DFT results

bare ruthenium(0001), reaction Hf(MeCp)2Me(OMe) → C14H19HfO* + H* (by C-H scission; Hf(MeCp)2Me(OMe) = methoxo(methyl)bis(methylcyclopentadienyl)hafnium) at a full inhibitor layer of (dimethylamino)trimethylsilane (bound by SiMe3(NMe2) → SiC5H14N* + ½ H2; 1.9 per nm²), 10 Pa gas pressure, 1.57 nm² cell | transition-state theory on rev-vdW-DF2//r²SCAN+rVV10 (remark: not checked against measurements; an unconfirmed saddle; assumes that the H is carried off; the inhibitors move aside, over an unknown barrier; with estimated vibrations) | log10 of the net rate per site in s⁻¹, ignoring competing reactions (150 °C) -7.3 | log10 of the net rate per site in s⁻¹, ignoring competing reactions (250 °C) -6.7 | log10 of the net rate per site in s⁻¹, ignoring competing reactions (350 °C) -6.4
wurtzite beryllium monoxide (#186), $\mathrm{P_{Be}}$ center, +3 charge state, 1 × 10²⁰ defects per cm³, excluding phonon scattering by free carriers | PBEsol (partly with r²SCAN force constants) + T-matrix and Boltzmann transport (remark: the same calculation in r2SCAN missed its lab check on dopants that give free carriers; the defect's scattering is probably a little low; from a small supercell, whose images affect the defect strongly; the force constants are rough) | mean phonon-defect scattering rate from the force-constant change alone (3 THz) 0.62 ns⁻¹ | mean phonon-defect scattering rate from the force-constant change alone (4 THz) 2.1 ns⁻¹ | mean phonon-defect scattering rate from the force-constant change alone (6 THz) 14 ns⁻¹ | mean phonon-defect scattering rate from the force-constant change alone (8 THz) 95 ns⁻¹ | mean phonon-defect scattering rate from the force-constant change alone (12 THz) 190 ns⁻¹ | mean phonon-defect scattering rate from the force-constant change alone (16 THz) 210 ns⁻¹
wz-AlN containing compensating V$_{cation}$ (4.17% of cation sites) and V_N (4.17% of N sites), σ = 0, Al$_{46}$N$_{46}$ supercell | LDA | static permittivity perpendicular to c (at fixed strain) 7.96 | static permittivity along c (at fixed strain) 10.26
tetragonal In (indium metal) (#139), shear displacement of 1/2[11$\bar{1}$] across the (011) slip plane | r²SCAN (remark: not checked against measurements) | unstable stacking fault energy (also relaxed sideways) 47.2 mJ/m² | fraction of the slip at the energy's maximum (also relaxed sideways) 0.37
reaction MoF* + H* → Mo* + HF* on Mo/Si-terminated tetragonal MoSi2(110) | rev-vdW-DF2 (remark: this method missed its lab check; the saddle is only one stage's, and another may be higher; DFT didn't follow the whole path) | activation barrier from the separately adsorbed reactants 1.81 eV
amorphous SiO$_2$ with a surface OH density of 4.1 nm⁻², etch step (*O)2Si(OH)2 + H2O(g) → (*O)Si(OH)3 + *OH (H2O breaking the Si-O back bond; once the site has reacted with 1 H2O), at the Si atom initially coordinated to four O atoms at 1.61, 1.63, 1.63 and 1.63 Å, breaking the 1.63 Å bond, 1.45 nm² supercell | r²SCAN+rVV10 (remark: this method missed its lab check on barriers; one patch of a glass that a learned potential made; one site of one small amorphous model; the surface is metastable, as it has a lower form) | activation barrier (from the adsorbed state) 1.61 eV | transition-state energy (relative to the separated reactants) 0.85 eV | reverse barrier 1.11 eV
otherwise H-covered Si(110), band of the Si-Cl stretch of Cl bonded to Si (mixed with the motion of the slab's own bonds; one mode per cell) at the reacting site before the step Cl* + H* → HCl(g) (at two bonded surface atoms (Si-Cl and Si-H)), 1.3 nm² cell | rev-vdW-DF2 (remark: not checked against measurements) | infrared intensity (per cell, field normal to the surface) 12 km/mol
the reaction NH3* → NH2* + H* on W(110) | rev-vdW-DF2 | N-H distance in the transition state (breaking bond) 1.33 Å | magnitude of the transition state's imaginary frequency (rigid slab) 1282 cm-1 | net Bader charge on the adsorbate in the transition state -0.28 e | zero-point correction to the forward barrier -0.18 eV
Si$_2$* cracking to 2 atomic Si* on a NiAl(110) slab with an Al/Ni mixed termination | rev-vdW-DF2 (remark: not checked against measurements) | reaction energy (each species adsorbed separately) 0.25 eV
4H-carborundum, $\mathrm{S_{C}}$ center, polytype 4H, site C_h, charge state 0, N$_{def}$ = 1E20 cm^-3 | r²SCAN + T-matrix and Boltzmann transport (remark: this method missed its lab check) | mean phonon-defect scattering rate from the mass change alone (2 THz) 0.037 ns⁻¹ | mean phonon-defect scattering rate from the mass change alone (3 THz) 0.20 ns⁻¹ | mean phonon-defect scattering rate from the mass change alone (4 THz) 0.71 ns⁻¹ | mean phonon-defect scattering rate from the mass change alone (6 THz) 5.2 ns⁻¹ | mean phonon-defect scattering rate from the mass change alone (8 THz) 32 ns⁻¹ | mean phonon-defect scattering rate from the mass change alone (12 THz) 18 ns⁻¹
a-InZnO (In:Zn = 1:5), O atom (bonded to 1 In and 3 Zn; 2.89 Å from the defect) (the higher in coupling of 2 such) at an O vacancy holding one H (charge +1; as H on metal; the missing O was bonded to 1 In and 4 Zn; nearest metals Zn at 1.8 Å, Zn at 2.2 Å, In at 2.2 Å, Zn at 2.6 Å and Zn at 2.7 Å) | r²SCAN (remark: such values missed their lab check; a learned potential made the glass) | quadrupole coupling C_Q of ¹⁷O 1.88 MHz | field-gradient asymmetry η 0.77
Ta-substituted 2H-WSe$_2$ (P63/mmc, 12.5% of the W sublattice, 2.0×10²¹ dopants/cm³), neutral dopants periodically arranged in the layered bulk, cell fixed to the undoped r2SCAN+rVV10 one, spin-orbit interaction omitted | LAK on r²SCAN+rVV10 geometries (remark: the same calculation in HSE06 missed its lab check) | optical effective mass (undoped host with as many holes in rigid bands) 0.881 m_e | unscreened plasma energy (undoped host with as many holes in rigid bands) 1.78 eV